Calculated properties

| crystal | symmetry | case | theory | result |
|---|---|---|---|---|
| Pd5InBi | #123 | - | DFT-HSE06 | calculated band gap with spin-orbit coupling 0.00 eV |
| La6MgZn5 | Immm | - | DFT-r2SCAN | plasma frequency 3.35 eV; rms Fermi velocity 3.47 ×10⁵ m/s; resistivity times mean free path 17.2 ×10⁻¹⁶ Ω m²; lowest plasma frequency 3.16 eV; highest plasma frequency 3.66 eV; resistivity times mean free path along best axis 14.3 ×10⁻¹⁶ Ω m² |
| Ag2PdCl2F2 | Cmce | - | r²SCAN shifted to the HSE06 gap | refractive index at long wavelengths 1.97; electronic permittivity 3.90; refractive index at 589 nm 2.05; birefringence at long wavelengths 0.092; birefringence at 589 nm 0.100; onset of direct absorption at 1 per μm 3.03 eV |
| BaCuSb | #109 | 121Sb Mössbauer parameters | r²SCAN+rVV10 | isomer shift against InSb (Sb) 1.66 mm/s; quadrupole coupling (Sb) 7.09 mm/s; field gradient Vzz (Sb) -16.2 ×10²¹ V/m²; field gradient's asymmetry (Sb) 0.10 |